MACE-MPA-0 (machine-learned potential) gives AuIn₄ [Ccce] ((001) in-plane biaxial strain of -0.75%) a volume per atom of 25.5 Å3/atom.